| Crystal | Symmetry | Functional | Distance to the next valence band [eV] |
|---|---|---|---|
| TlNi2S3 | R-3m | DFT-r2SCAN | 0.19 |
| rhombohedral Na2HgZnBr6 | R32 | r2SCAN+rVV10 | 0.00 |